Task: estimate the GGA-PBEsol result for Sn_Mn in β-MnO2 (1 of 8 replaced).
Answer: substitutional energy 1.01 eV

Task: estimate the GGA-PBE result for the (110) surface of tetragonal Ru2NbTa (P4/mmm) (8.7 Å thick film).
Answer: density of states within about 0.2 eV of the Fermi energy 1.014 states/eV per atom

Q: What does PET-MAD-S 1.6 (machine-learned potential) give for Te_Se (site 1 of 6) in trigonal W3NbS2Se6 (P3m1) (1 of 18 replaced) (remark: doubtful: it includes the strain energy of another functional's geometry)?
A: The substitutional energy is 0.91 eV.

Q: What does GGA-PBE give for cubic KCs3Br4 (Im-3m)?
A: The effective mass of electrons is 0.37 mₑ.

Task: estimate the LDA result for the (10-10) surface of rhombohedral TaVC2 (R-3m) (3.5 Å thick film).
Answer: WF 4.05 eV

Task: estimate the RPBE result for the (110) surface of ZrTiSi4 (F222) (8.6 Å film).
Answer: density of states within about 0.2 eV of the Fermi energy 0.618 states/eV per atom

Task: estimate the GGA-PBEsol result for V substituting for W (next to 4 Mo and 4 W) in WMo (C2/m) (1 in 12).
Answer: density of states within about 0.4 eV of the Fermi energy 0.551 states/eV per atom

Task: estimate the GGA-PBEsol result for the (100) surface of monoclinic SnPbS2 (C2/m) (20.6 Å thick film).
Answer: E_vac − E_VBM 4.23 eV